| compound | symmetry | system | method | remark | top zone-centre optical mode [cm-1] |
|---|---|---|---|---|---|
| Co7 Cr3 | C2/m | - | MACE-MPA-0 (machine-learned potential) | without LO-TO splitting | 224 |
| Br2 H1 K1 | I4/mcm | - | optB88-vdW | without LO-TO splitting | 979 |
| C20H14N2S6 | P21/c | at 1.5 GPa | r2SCAN+D3(BJ) | without LO-TO splitting | 3203 |
| NbRh8 | I4/mmm | - | PET-OMat-S (machine-learned potential) | without LO-TO splitting | 217 |